Simulation summary

OH-functionalized amorphous SiO2 at 4.1 OH/nm², etch step (*O)3SiF + CF2(g) → (*O)2SiF-CF2-*O (CF2 inserting into the Si-O back bond), at a site with one Si that starts bonded to F at 1.58, O at 1.60, O at 1.61 and O at 1.63 Å, whose 1.60 Å bond breaks, 1.45 nm² cell
functional: transition-state theory on RPBE//r2SCAN+rVV10
remark: r2SCAN+rVV10 missed its lab check on barriers; one patch of a glass that a learned potential made; one site of one small amorphous model; the reference surface relaxed to a lower form; the surface is metastable, as it has a lower form
log10 reaction rate (s⁻¹ per free site, from gas, 1 Torr, 25 °C): -16.1
log10 reaction rate (s⁻¹ per free site, from gas, 1 Torr, 250 °C): -8.9
log10 reaction rate (s⁻¹ per free site, from gas, 1 Torr, 600 °C): -5.0

otherwise H-terminated Si(001)-(2×1) with rebonded SB steps, reaction SiH2Br2(g) → SiH2Br* + Br* (dissociative adsorption) at two neighbouring rebonded atoms at a step's foot (bare Si and bare Si), 4.73 nm² cell
functional: transition-state theory on RPBE//r2SCAN+rVV10
remark: r2SCAN+rVV10 missed its lab check on barriers; a lower path may exist
base-10 logarithm of the per-site rate (s⁻¹, per free site) of barrier crossing from the gas at 1 Torr and 400 °C: -0.4
base-10 logarithm of the per-site rate (s⁻¹, per free site) of barrier crossing from the gas at 1 Torr and 600 °C: -0.1
base-10 logarithm of the per-site rate (s⁻¹, per free site) of barrier crossing from the gas at 1 Torr and 800 °C: 0.2
base-10 logarithm of the per-site rate (s⁻¹, per free site) of barrier crossing from the gas at 1 Torr and 1000 °C: 0.4